Computed values

formula; space group; system; method; remark; substitution energy [eV]
Ga7Te10; R32, No. 155; aluminum substituting for tellurium (site 1 of 5), 1 out of 20; DFT-LDA; doubtful: it includes the strain energy of another functional's geometry; 1.89
La2IrPt3Si4; P-4m2, No. 115; gallium substituting for platinum (4-fold site), 1 out of 12; TM; doubtful: it includes the strain energy of another functional's geometry; 1.27